Computed values

Within r2SCAN+rVV10, Ni4PtMn3 [Cmmm] is found to have an electronic DOS in a window of about ±0.4 eV centered on the Fermi energy of 0.687 states/eV per atom, a spin polarisation near the Fermi level of -22.82 % and a largest local spin magnetic moment μ_spin of 3.795 Bohr magnetons. Within HLE17, neutral N in an interstitial position in Nb3Ta2Zr [P4/mmm] (24 atoms per supercell) is found to have an electronic DOS in a window of about ±0.4 eV centered on the Fermi energy of 1.342 states/eV per atom. Within PBEsol+D3, a ZnHg2SeTe2(0 1 0) slab [Cm] (d_slab = 6.6 Å) is found to have an E_vac − E_CBM of 3.80 eV. Zn2Hg2S3Se [Cm] was studied in r2SCAN, where its calculated direct gap Eg,dir equals 0.786 eV. InHf4N [P2/m] was studied in r2SCAN, where its lattice parameter along the a axis equals 5.426 Å, its unit cell dimension b equals 3.224 Å, its lattice parameter c equals 12.99 Å and its lattice angle β of the conventional cell equals 98.25 °. Within mBEEF, PdCoY4 [C2/c] is found to have a calculated band-gap energy of 0.00 eV. The (100) surface of Pu2Ni2Sn [P4/mbm] (10.5 Å film) was studied in HSE06 (remark: not the ground state), where its calculated band-gap energy equals 0.00 eV. Within PBEsol, a MoV(1 1 0) slab [Fd-3m] (d_slab = 17.2 Å) is found to have a workfunction of 4.74 eV. Zr6Ga2P [P-62m] was studied in AM05 (remark: doubtful: it includes the strain energy of another functional's geometry), where its formation energy from the elements equals -0.76 eV/atom. Within optB88-vdW, PbSn4In3Co4 [Amm2] is found to have a calculated band-gap energy of 0.00 eV. Within r2SCAN, a RhZrHf4(1 1 0) slab [P4/mmm] (d_slab = 6.8 Å) is found to have a nearest-neighbor distance averaged over all atoms of 2.862 Å, a height difference between the highest and lowest nuclei in the film of 4.471 Å and a closest atom–atom distance of 2.693 Å. Within PET-OMat-S (machine-learned potential), an AlHf2B6(10-10) slab [P6/mmm] (d_slab = 9.2 Å) is found to have a specific surface energy of 2.98 J m⁻². A Pb substitutional on Sn in romarchite (stannous oxide) (sublattice concentration 1/16) was studied in OFR2, where its electronic DOS in a window of about ±0.4 eV centered on the Fermi energy equals 0.046 states/eV per atom. a CoRuScP2(1 0 0) slab [I-4m2] (d_slab = 5.7 Å) was studied in PBEsol, where its calculated band-gap energy equals 0.00 eV. Within r2SCAN, the (1 0 0) surface of IrSi (iridium monosilicide) [P21/c] (d_slab = 12.6 Å) is found to have an electronic DOS in a window of about ±0.2 eV centered on the Fermi energy of 0.375 states/eV per atom. a Mg2BaS3(0 1 0) slab [Immm] (d_slab = 5.2 Å) was studied in MACE-MPA-0 (machine-learned potential), where its specific surface energy equals 0.34 J m⁻².